{"compound": "zero-bias MIM junction of FE HfO2(001) (Pca2_1) with Mo(110) on both sides", "system": "8 cation planes thick, bcc Mo strained to fit the film, abrupt single-domain model, polarization counted from cubic fluorite, with 1/2 O added and 1/2 H added for each outermost cation at its top interface", "method": "RPBE on r²SCAN+rVV10 geometries", "remark": "not checked against measurements", "change in mean electron barrier of both interfaces on polarization reversal (Pup − P_down) [eV]": -0.33, "energy difference between polarization states (up minus down) [J/m²]": 0.12}
{"compound": "zero-bias MIM junction of FE Hf0.5Zr0.5O2(111) (Pca2_1) with Ru(0001) on both sides", "system": "6 cation planes thick, ordered alloy, hcp Ru strained to fit the film, abrupt single-domain model, polarization counted from cubic fluorite, with Ta in place of the metal of the electrode's first plane at its top interface", "method": "LDA on r²SCAN+rVV10 geometries", "remark": "not checked against measurements; an electrode reconstructed", "change in mean electron barrier of both interfaces on polarization reversal (Pup − P_down) [eV]": -0.14, "energy difference between polarization states (up minus down) [J/m²]": 0.08}
{"compound": "shorted MIM capacitor with a wurtzite Al0.67Sc0.33N(0001) dielectric and Pt(111) electrodes", "system": "8 cation planes thick, ordered alloy with zigzag chains of the rarer cation, fcc Pt strained to fit the film, abrupt single-domain model, with 1 N removed and 1 O added for each outermost cation at its top interface", "method": "LDA on r²SCAN+rVV10 geometries", "remark": "not checked against measurements; a band edge is near the Fermi level in r2SCAN+rVV10, so carriers may spill into the film", "change in mean electron barrier of both interfaces on polarization reversal (Pup − P_down) [eV]": -1.15}
{"compound": "zero-bias MIM junction of FE ZrO2(001) (Pca2_1) with Mo(110) on both sides", "system": "8 cation planes thick, bcc Mo strained to fit the film, abrupt single-domain model, polarization counted from cubic fluorite, with 1/2 O added for each outermost cation at its top interface", "method": "RPBE on r²SCAN+rVV10 geometries", "remark": "not checked against measurements", "change in mean electron barrier of both interfaces on polarization reversal (Pup − P_down) [eV]": 0.03, "energy difference between polarization states (up minus down) [J/m²]": -0.10}
{"compound": "zero-bias MIM junction of FE Hf0.5Zr0.5O2(001) (Pca2_1) with Mo(110) on both sides", "system": "8 cation planes thick, ordered alloy, bcc Mo strained to fit the film, abrupt single-domain model, polarization counted from cubic fluorite, with Sc in place of all the outermost cations and 1/2 O removed for each outermost cation at its top interface", "method": "RPBE on r²SCAN+rVV10 geometries", "remark": "not checked against measurements", "change in mean electron barrier of both interfaces on polarization reversal (Pup − P_down) [eV]": -0.82, "energy difference between polarization states (up minus down) [J/m²]": -0.41}
{"compound": "a shorted capacitor of polar (Pca21) ZrO2 (001) between W(110) electrodes", "system": "8 cation planes thick, bcc W strained to fit the film, abrupt single-domain model, polarization counted from cubic fluorite, with 1/2 O added and 1/2 H added for each outermost cation at its top interface", "method": "r²SCAN+rVV10", "remark": "not checked against measurements", "change in mean electron barrier of both interfaces on polarization reversal (Pup − P_down) [eV]": -0.23, "energy difference between polarization states (up minus down) [J/m²]": 0.09, "bias VTE on the top electrode for degenerate ±P states (linear approximation) [V]": -0.08}
{"compound": "orthorhombic (Pca2_1) Hf0.5Zr0.5O2(001) ferroelectric capacitor with Ti-terminated TiN(111) electrodes at zero bias", "system": "8 cation planes thick, ordered alloy, rock-salt TiN strained to fit the film, abrupt single-domain model, polarization counted from cubic fluorite, with 1/2 O added and 1/2 H added for each outermost cation at its top interface", "method": "RPBE on r²SCAN+rVV10 geometries", "remark": "not checked against measurements", "change in mean electron barrier of both interfaces on polarization reversal (Pup − P_down) [eV]": 0.39, "energy difference between polarization states (up minus down) [J/m²]": -0.21}
{"compound": "a shorted capacitor of tetragonal (P4mm) PbZr0.5Ti0.5O3 (001) between Pt(001) electrodes", "system": "16 cation planes thick, ending in (Zr,Ti)O2 below and PbO above, ordered alloy, fcc Pt strained to fit the film, abrupt single-domain model", "method": "r²SCAN+rVV10", "remark": "not checked against measurements", "change in mean electron barrier of both interfaces on polarization reversal (Pup − P_down) [eV]": -0.13, "energy difference between polarization states (up minus down) [J/m²]": -0.71, "bias VTE on the top electrode for degenerate ±P states (linear approximation) [V]": 0.45}
{"compound": "shorted MIM capacitor with a wurtzite AlN(0001) dielectric and Pt(111) electrodes", "system": "8 cation planes thick, fcc Pt strained to fit the film, abrupt single-domain model, with 1/3 N added for each outermost cation at its top interface", "method": "PBEsol on r²SCAN+rVV10 geometries", "remark": "not checked against measurements; an electrode reconstructed", "change in mean electron barrier of both interfaces on polarization reversal (Pup − P_down) [eV]": 0.20, "energy difference between polarization states (up minus down) [J/m²]": 0.14}
{"compound": "a shorted capacitor of polar (Pca21) Hf0.5Zr0.5O2 (001) on Ti-ended TiN(111) and under Mo(110)", "system": "8 cation planes thick, ordered alloy, rock-salt TiN and bcc Mo strained to fit the film, abrupt single-domain model, polarization counted from cubic fluorite", "method": "TASK on r²SCAN+rVV10 geometries", "remark": "not checked against measurements", "change in mean electron barrier of both interfaces on polarization reversal (Pup − P_down) [eV]": 0.45}
{"compound": "orthorhombic (Pca2_1) HfO2(001) ferroelectric capacitor with Ti-terminated TiN(111) electrodes at zero bias", "system": "8 cation planes thick, rock-salt TiN strained to fit the film, abrupt single-domain model, polarization counted from cubic fluorite, with 1/2 O added for each outermost cation at its top interface", "method": "r²SCAN+rVV10", "remark": "not checked against measurements", "change in mean electron barrier of both interfaces on polarization reversal (Pup − P_down) [eV]": -0.18, "energy difference between polarization states (up minus down) [J/m²]": 0.06, "bias VTE on the top electrode for degenerate ±P states (linear approximation) [V]": -0.06}
{"compound": "IrAl(001)/PbZr0.5Ti0.5O3(001)/IrAl(001) capacitor (P4mm film, Ir-terminated electrodes) under short-circuit boundary conditions", "system": "16 cation planes thick, ending in (Zr,Ti)O2 below and PbO above, ordered alloy, CsCl-type IrAl strained to fit the film, abrupt single-domain model", "method": "r²SCAN+rVV10", "remark": "not checked against measurements; the electrode is strained by up to 5.7%; sensitive to the k-mesh; carriers spilled into the film in r2SCAN+rVV10, so barriers and fields reflect a pinned band edge, not the interface", "change in mean electron barrier of both interfaces on polarization reversal (Pup − P_down) [eV]": 0.73}
{"compound": "MFM capacitor at 0 V (ferroelectric: Pca21 Hf0.5Zr0.5O2 (111), both electrodes: Pt (111))", "system": "6 cation planes thick, ordered alloy, fcc Pt strained to fit the film, abrupt single-domain model, polarization counted from cubic fluorite, with Ta in place of all the outermost cations and 1/2 O added for each outermost cation at its top interface", "method": "PBEsol on r²SCAN+rVV10 geometries", "remark": "not checked against measurements; an electrode reconstructed", "change in mean electron barrier of both interfaces on polarization reversal (Pup − P_down) [eV]": 0.06, "energy difference between polarization states (up minus down) [J/m²]": 0.00}
{"compound": "tetragonal P4mm PbZr0.5Ti0.5O3(001) ferroelectric capacitor with Cr(001) electrodes under short-circuit boundary conditions", "system": "16 cation planes thick, ending in (Zr,Ti)O2 below and PbO above, ordered alloy, bcc Cr strained to fit the film, abrupt single-domain model", "method": "RPBE on r²SCAN+rVV10 geometries", "remark": "not checked against measurements; sensitive to spin; a band edge may be pinned at the Fermi level; carriers spilled into the film in r2SCAN+rVV10, so barriers and fields reflect a pinned band edge, not the interface; electrons in the film probably pin an interface's barrier", "change in mean electron barrier of both interfaces on polarization reversal (Pup − P_down) [eV]": 0.29}
{"compound": "a shorted capacitor of wurtzite Al0.67Sc0.33N (0001) on Pt(111) and under Ti(0001)", "system": "8 cation planes thick, ordered alloy with zigzag chains of the rarer cation, fcc Pt and hcp Ti strained to fit the film, single domain", "method": "RPBE on r²SCAN+rVV10 geometries", "remark": "not checked against measurements; an electrode reconstructed; an interface reacted", "change in mean electron barrier of both interfaces on polarization reversal (Pup − P_down) [eV]": -0.50, "energy difference between polarization states (up minus down) [J/m²]": 2.66}
{"compound": "(0001)-oriented wurtzite AlN between short-circuited titanium-terminated TiN(111) electrodes", "system": "8 cation planes thick, rock-salt TiN strained to fit the film, abrupt single-domain model, with 2/3 N added for each outermost cation at its top interface", "method": "RPBE on r²SCAN+rVV10 geometries", "remark": "not checked against measurements; an electrode reconstructed", "change in mean electron barrier of both interfaces on polarization reversal (Pup − P_down) [eV]": -0.24, "energy difference between polarization states (up minus down) [J/m²]": -2.53}